At the PW6B95-D3(BJ)//ωB97X-D3(BJ) level, gas-phase Si₂H₆ activation by IrCl₃ through oxidative addition to yield Ir(SiH₃)₂Cl₃ (remark: the same calculation in ωB97M-V missed its lab check on transition metals' reaction enthalpies; a species has a lower, rearranged form; strong spin-orbit coupling is left out) shows a ΔH<sub>rxn</sub> at 298 K of -172.0 kJ/mol. At the DFT-r2SCAN level, a K–Sn defect pair (K<sub>i</sub>–Sn<sub>Si</sub>) in alpha-quartz SiO<sub>2</sub> (q = +1) (remark: such values missed their lab check) shows an initial-state O 1s core-level shift ΔE<sub>B</sub> with respect to the perfect crystal for the atom at 3.4 Å from the defect centre of 0.95 eV, an initial-state O 1s core-level shift ΔE<sub>B</sub> with respect to the perfect crystal for the atom at 3.5 Å from the defect centre of 1.08 eV, a Si 2p binding energy shift from the defect-free crystal in the initial-state approximation, for one atom 3.7 Å from the defect centre (lower value of 2 site types at this distance) of 0.92 eV, an initial-state Si 2p core-level shift (CLS, binding-energy scale) from pristine bulk for one atom in the shell 3.7 Å from the defect center, higher in value of the shell's 2 site classes of 1.07 eV, an initial-state O 1s core-level shift ΔE<sub>B</sub> with respect to the perfect crystal for the atom at 3.7 Å from the defect centre of 1.19 eV and an initial-state O 1s core-level shift ΔE<sub>B</sub> with respect to the perfect crystal for the atom at 4.1 Å from the defect centre of 0.99 eV. At the DFT-HSE06 level, a Cu dopant on a Si site in sinoite (Si<sub>2</sub>N<sub>2</sub>O) (total spin moment of 3 μB in the 0 charge state and 2 μB in the -1 charge state) (remark: the carrier moves to other atoms on the way, and a lower barrier may exist; such barriers missed their lab check, and real ones can be far lower) shows a classical hole trapping barrier from configuration-coordinate potential energy curves, defect charge -1 before capture of 0.17 eV and a Marcus barrier for hole capture in charge state -1 of 0.07 eV. At the DFT-HSE06 level, interstitial Cr in orthorhombic Sb2Se3 (Pnma) (with the pure elements as reservoirs) (remark: a lower state may be missing; a hybrid suits this metal reservoir poorly; not checked against measurements) shows a defect formation energy with E<sub>F</sub> halfway between the VBM and CBM of -0.47 eV, a most stable charge state with the Fermi level at midgap of 2 e, an E<sub>f</sub>(q = +3, E<sub>F</sub> = E<sub>VBM</sub>) of -2.55 eV, an E<sub>f</sub>(q = +2, E<sub>F</sub> = E<sub>VBM</sub>) of -1.91 eV, an E<sub>f</sub>(q = 0, E<sub>F</sub> = E<sub>VBM</sub>) of 0.43 eV and an E<sub>f</sub>(q = -1, E<sub>F</sub> = E<sub>VBM</sub>) of 1.68 eV. At the PBE0-D3(BJ)//ωB97X-D3(BJ) level, the gas-phase dissociative electron attachment e⁻ + TeCl(OSiMe3) → TeCl + OSiMe3⁻ (remark: not checked against measurements) shows a thermochemical reaction threshold ΔE(0 K) of 0.00 eV. At the LAK on r2SCAN geometries level, an O atom (bonded to 2 In and 2 Ga; 2.59 Å from the defect) at an O vacancy (charge +2; the missing O was bonded to 1 In and 2 Ga; nearest metals Ga at 2.2 Å, Ga at 2.3 Å, In at 2.5 Å, Ga at 2.8 Å and Ga at 3.6 Å) in amorphous In-Ga oxide (In:Ga = 1:1) (remark: such values missed their lab check; a learned potential made the glass) shows a ¹⁷O quadrupole coupling constant (C_Q) of -2.56 MHz. According to harmonic transition-state theory on rev-vdW-DF2, the elementary step NH<sub>3</sub>* → NH<sub>2</sub>* + H* on CH<sub>3</sub>-covered Ru(0001) with 6.9 preadsorbed CH<sub>3</sub> per nm² (surface cell area 1.02 nm²) (remark: this method missed its lab check on clean surfaces' barriers) has a base-10 logarithm of the forward reaction rate constant in s⁻¹ at 200 °C of 3.5, a base-10 logarithm of the forward reaction rate constant in s⁻¹ at 300 °C of 5.2, a base-10 logarithm of the forward reaction rate constant in s⁻¹ at 400 °C of 6.5, a log10 of the reverse rate coefficient in s⁻¹ per surface site at 300 °C, for unit coverages of the reacting species of 6.6 and a log10 γ (reaction probability per gas-phase collision with the surface, no blocking by the layer, 300 °C) of -4.4. At the G0W0@ωB97X-D3(BJ)//ωB97X-D3(BJ) level, gaseous GaCl2(dmp) (name: dichloro(3-dimethylaminopropyl)gallium) (remark: not checked against measurements) shows a negative of the energy of occupied level 14 relative to vacuum, counted from the highest, degenerate levels grouped of 16.6 eV, a negative of the energy of occupied level 15 relative to vacuum, counted from the highest, degenerate levels grouped of 17.6 eV, a negative of the energy of occupied level 16 relative to vacuum, counted from the highest, degenerate levels grouped of 19.6 eV, a negative of the energy of occupied level 17 relative to vacuum, counted from the highest, degenerate levels grouped of 21.2 eV, a negative of the energy of occupied level 18 relative to vacuum, counted from the highest, degenerate levels grouped of 22.8 eV and a negative of the energy of occupied level 19 relative to vacuum, counted from the highest, degenerate levels grouped of 23.7 eV. According to r2SCAN on HSE06 geometries, a F–Cl defect pair (F<sub>O</sub>–Cl<sub>O</sub>) in m-ZrO<sub>2</sub> (charge -1, spin 1/2, on the O site with 3 Zr at a mean 2.09 Å and the O site with 3 Zr at a mean 2.09 Å, about C1 symmetry, nucleus: Zr with 6 O at 2.09 to 2.37 Å and 1 Cl at 2.49 Å, with the most spin) (remark: hardly checked against measurements for such a metal; this charge is never the stable one; much of the isotropic part may be the PAW potential's error; the isotropic part is numerically unsure by about 3 MHz; the orbital term is left out, and may be large; the isotropic part lacks core polarization; in a test radical the isotropic part was over 25% off the all-electron value) has an isotropic hyperfine parameter a for zirconium-91 of 38.2 MHz. At the harmonic transition-state theory on optB88-vdW//rev-vdW-DF2 level, the reaction Si3H8* + Br* → SiH3SiH2SiH2* + HBr* on Si/Ti-terminated C54-TiSi2(131) (axes a < b < c) (remark: the same calculation in rev-vdW-DF2 missed its lab check on barriers; the saddle has no imaginary mode on a rigid slab; close to its periodic image, so may depend on the cell's size) shows a log10 of the forward rate constant in s⁻¹ at 200 °C, per site at unit coverages of -9.7, a log10 of the forward rate constant in s⁻¹ at 300 °C, per site at unit coverages of -5.7 and a log10 of the forward rate constant in s⁻¹ at 400 °C, per site at unit coverages of -2.9. According to DFT-HSE06, Si on Hf's site next to interstitial O in HfO2 (Pca21) (charge +1, spin 1/2, about C1 symmetry, nucleus: O with 1 Si at 1.89 Å and 2 Hf at 2.09 to 2.17 Å, 2.39 Å from the atom with the most spin) (remark: the electron may be partly the host's own) has a ¹⁷O Fermi contact term of -4.92 MHz, a ¹⁷O dipolar hyperfine coupling T (A∥ = a<sub>iso</sub> + 2T) of -7.86 MHz, a nuclear quadrupole coupling constant of ¹⁷O of -3.43 MHz, a quadrupole asymmetry parameter of 0.69, a N↑ − N↓ in the atom's Voronoi cell of 0.043 electrons and a s-projected spin magnetization within the atom's PAW sphere of 0.001 electrons. At the vdW-DF2 level, C2H5SH* on an otherwise adsorbate-free Ag(111) facet (non-dissociative adsorption, θ = 0.87 nm⁻²) (remark: the same calculation in r2SCAN+rVV10 missed its lab check) shows an energy of adsorption, negative when adsorption is favorable of -0.44 eV. At the HSE06 on r2SCAN geometries level, a Zn atom (bonded to 4 O at 1.90 to 2.02 Å) in amorphous indium gallium zinc oxide with an atomic ratio of In:Ga:Zn = 1:3:6 (defect-free, melt-quenched sample 8) (remark: such values missed their lab check; a learned potential made the glass) shows a ⁶⁷Zn NQCC (C_Q) of 14.8 MHz. According to DFT (LDA), wurtzite-structure AlN containing 25 at.% magnesium and 25 at.% tin relative to total cations (stress-free, single Al<sub>24</sub>Mg<sub>12</sub>Sn<sub>12</sub>N<sub>48</sub> special quasirandom structure, lowest-barrier path found without constraints for polarization reversal in 48 formula units) (remark: not checked against measurements) has an energy barrier to polarisation reversal, ΔE<sub>b</sub> of 82.0 meV per formula unit. At the DD-PBE0 on HSE06 geometries level, a Hf–Hf defect pair (Hf<sub>Y</sub>–Hf<sub>Y</sub>) in bixbyite Y<sub>2</sub>O<sub>3</sub> (charge -1, spin 1/2, on the Y site with 6 O at a mean 2.28 Å and the Y site with 6 O at a mean 2.28 Å, about C1 symmetry, nucleus: Hf with 6 O at 2.01 to 2.20 Å, part of the defect, 3.45 Å from the atom with the most spin) shows a N↑ − N↓ in the atom's Voronoi cell of 0.001 electrons. According to LAK on r2SCAN geometries, an In atom (bonded to 5 O; 3.73 Å from the defect) at an O vacancy holding one H (charge +1; as H on metal; the missing O was bonded to 2 In, 1 Ga and 1 Zn; nearest metals Ga at 1.9 Å, Zn at 2.1 Å, In at 2.3 Å, In at 2.7 Å and In at 3.2 Å) in amorphous indium gallium zinc oxide with an atomic ratio of In:Ga:Zn = 3:2:1 (remark: such values missed their lab check, which had only other elements; a learned potential made the glass) has a C_Q(¹¹⁵In) of 256 MHz. According to rev-vdW-DF2, the band of the N-H stretch of hydrogen-bonded NH bonded to C and Si (one mode per cell) at the reacting site before the step O-H* + O-SiH2(NHtBu)* → (O)2SiH2* + tBuNH2 (earlier: SiH2(NHtBu)2 binds at O-H and loses NHtBu as tBuNH2) on amorphous InGaZnO<sub>4</sub> surface carrying 6.9 × 10¹⁴ OH/cm² (cell area 1.2 nm²) (remark: such values missed their lab check in r2SCAN+rVV10; one small patch, and a learned potential made the glass) has a harmonic wavenumber of 3213 cm-1. At the optB88-vdW on rev-vdW-DF2 geometries level, an ordered monolayer of the silanetriol C11H26O4Si (O-H* + R-Si(OH)3 → O-Si(OH)2R* + H2O, R = 11-hydroxyundecyl) on (0001) face of 4H-SiC fully covered with OH, one on each surface Si atom (packing density 4.07 molecules/nm², 1 per supercell) (remark: not checked against measurements; on the hexagonally stacked one of this polytype's two terraces; the silanes aren't cross-linked) shows a SAM formation energy per molecule vs the unfunctionalized surface and gas-phase precursor (negative if exothermic) of -1.84 eV. At the ωB97M-V/SMD//B3LYP-D4 level, the second intermediate in the aqueous cleavage of the Si-O bond of Si(OH)3-OH by HF (6 further explicit waters, etchant at 1 mol/L, associative path; at this point: adduct) shows a Wiberg bond index of the Si–O bond to the leaving group of 0.44, an intrinsic atomic orbital (IAO) charge on the Si center of 1.93 e, an IAO charge q(O) of the leaving atom of -0.73 e and a Wiberg bond index (WBI) for the new Si-F bond of 0.51. According to rev-vdW-DF2//r2SCAN+rVV10, the etch step CH2F2(g) → CH2F (on 1 P) + F (on 1 In) (CH2F2 breaking its C-F bond) on adsorbate-free InP(110) (1.47 nm² surface cell) (remark: not checked against measurements) has an activation energy from the adsorbed state of 0.85 eV, a transition state energy with respect to the separated reactants of 0.55 eV, an activation energy of the reverse reaction of 1.54 eV and an overall barrier (largest rise from any state to a later one) of 0.85 eV. At the rev-vdW-DF2 level, subsurface interstitial F under the Al-terminated θ-CuAl2(001) surface (1.4 F atoms/nm², most stable site up to 2.15 Å deep) shows a maximum host-atom displacement Δr<sub>max</sub> of 0.39 Å and a deformation energy E<sub>def</sub> of the host lattice of 0.88 eV. At the PBEsol on HSE06 geometries level, a vacancy–Si defect pair (V<sub>Al</sub>–Si<sub>Al</sub>) in 2H-AlN (charge 0, spin 1, about C1 symmetry, nucleus: N with 3 Al at 1.86 to 1.89 Å, 3.51 Å from the atom with the most spin) shows an isotropic part of the nitrogen-14 hyperfine tensor of 10.3 MHz, an axial part b of the ¹⁴N hyperfine interaction (A∥ = a<sub>iso</sub> + 2b) of 14.6 MHz, a ¹⁴N quadrupole coupling constant e²qQ/h of 4.14 MHz and a N↑ − N↓ in the atom's Voronoi cell of 0.650 electrons. According to DFT-r2SCAN, a Zn atom (bonded to 3 O and 1 H; to 4 O without the defect; 1.67 Å from the defect) at interstitial H (charge -1; as H on metal; nearest metals Zn at 1.6 Å, Zn at 1.7 Å, In at 2.9 Å, In at 3.3 Å and Zn at 3.6 Å) in amorphous In-Zn-O with In:Zn = 2:1 (remark: not checked against measurements; a learned potential made the glass; usually not the lowest form at this charge; includes a lasting rearrangement of the glass; without the cell's charged background, about 0.2 eV higher per unit of positive charge; with the core hole its sign may differ) has an initial-state ΔBE(Zn 1s) vs. the Zn mean in the defect-free film of 0.80 eV and an initial-state Zn 1s core-level binding energy shift relative to the same atom in the defect-free structure of 0.75 eV. According to HSE06-D3(BJ)//r2SCAN+rVV10, the etch step (*Ge)(*GeH)2Ge(OH) + H2O(g) + H2O(g) → (*GeH)2Ge(OH)2 + *GeH + H2O(g) (H2O breaking the Ge-Ge back bond, with a second H2O as the proton's relay) on Ge(110), with one H on each top Ge atom (1.36 nm² cell) (remark: its k-points omit Γ, so the gap may be too wide) has a calculated gap between the highest occupied and lowest unoccupied levels of the thin slab before reaction, including surface states of 2.47 eV, a highest occupied level of the slab relative to the vacuum level before reaction of -5.30 eV, a slab conduction band minimum (CBM) including surface states, relative to vacuum, before reaction of -2.83 eV, a calculated HOMO–LUMO gap of the thin slab after the step (including surface states, any gaseous product removed) of 2.49 eV, a slab HOMO energy vs. vacuum after reaction, with any gas-phase product removed of -5.44 eV and an E<sub>LUMO</sub> − E<sub>vac</sub> of the slab (after the step, any gaseous product desorbed) of -2.94 eV. At the r2SCAN+rVV10 on rescaled PBEsol geometries level, the (20-23) face of Co (No. 194) (non-reconstructed, misoriented from (10-11), terraces capped by a narrowly spaced plane pair, second most energetically favorable edge termination at the PBEsol level, its lowest-coordination site being Co with 7 nearest neighbors) (remark: not checked against measurements) shows a work function φ of 4.71 eV. Measurements on Co (hcp, P63/mmc) find a work function of 5 eV. At the HISS level, a water interstitial (H2O or 2 OH) in amorphous In-Ga-Zn oxide of atomic ratio In:Ga:Zn = 2:1:2 (Fermi level at the conduction band minimum, versus a gas-phase water molecule) (remark: a learned potential made the glass; not checked against measurements, and a related check on crystals missed; without dispersion) shows a standard deviation over sites beside voids of the formation energy, charge 0, as two hydroxyls of 0.36 eV. According to HSE06 on r2SCAN geometries, an O atom (bonded to 2 Ga and 1 Zn; to 3 Ga and 1 Zn without the defect; 3.21 Å from the defect) at interstitial H (charge -1; as H on metal; nearest metals Zn at 1.7 Å, Ga at 1.7 Å, Ga at 2.6 Å, Ga at 2.6 Å and Ga at 3.3 Å) in amorphous Ga-Zn oxide (Ga:Zn = 5:1) (remark: such values missed their lab check; a learned potential made the glass; usually not the lowest form at this charge) has a ¹⁷O quadrupole coupling constant (C_Q) of -2.88 MHz. At the DFT-r2SCAN level, an Ir dopant on a Zn site in wurtzite ZnO (ground-state configuration in each charge state) (remark: not checked against measurements) shows an E(+2/+1) - E<sub>VBM</sub> of 0.70 eV, a rate of change with pressure of E<sub>T</sub> − E<sub>V</sub> for the (+2/+1) level of -16 meV/GPa and a pressure coefficient of E<sub>C</sub> − ε(+2/+1) of 26 meV/GPa. At the ωB97M-V/C-PCM//B3LYP-D4 level, HF<sub>2</sub>⁻ attack, with NH<sub>4</sub>⁺, on the Si-Si bond of SiH<sub>2</sub>-Si in water, at an edge site of a ten-atom Si cluster capped with H that models a Si(100) surface (1 M pre-complexed etchant, +3 explicit H2O, associative route) (remark: this method missed its lab check; no saddle was found, so a constrained structure stands in for it) shows a ΔG(TS2, Si–Si cleavage) vs. separated reactants at 25 °C of 106.2 kJ/mol. At the HSE06 on r2SCAN geometries level, the O atom (of those within 4 Å) whose 1s level changes most at an O vacancy (charge +2) in amorphous In-Zn oxide (In:Zn = 1:3) (remark: such values missed their lab check; a learned potential made the glass; some sites include a lasting rearrangement of the glass) shows a mean magnitude of the nuclear quadrupole coupling constant C_Q of ¹⁷O over the 8 sites bonded to 4 Zn of 3.10 MHz. At the rev-vdW-DF2 level, solid Bi(C10H21O)3 (C10H21O has SMILES CC(C)C([O-])(C(C)C)C(C)C) (crystalline molecular solid, P21/c symmetry, primitive-cell Z = 4) (remark: this method missed its lab check on differences between like compounds; this functional's sublimation energies depend on the pseudopotentials) shows a vibrationless sublimation energy Δ<sub>sub</sub>E at 0 K of 172.0 kJ/mol, an approximate solid-to-gas enthalpy change at 298 K (static energy change − 2RT) of 167.1 kJ/mol, an energy required to separate the crystal into isolated molecules frozen at their crystal geometry of 179.9 kJ/mol and a negative of the intramolecular strain energy in the crystal of -7.9 kJ/mol. At the DFT-PBEsol level, interstitial H at the Σ3 (112)[1-10] symmetric tilt grain boundary in diamond-cubic Si (charge state 0, single solute atom in a 1.45 nm² boundary cell) (remark: not checked against measurements) shows a lowest segregation energy, referenced to an interstitial site in bulk Si (negative values favour segregation) of -0.34 eV.